Computed values

| Compound | Method | Volume [Å³/atom] |
|---|---|---|
| orthorhombic tricopper germanide | r2SCAN+rVV10 | 12.2 |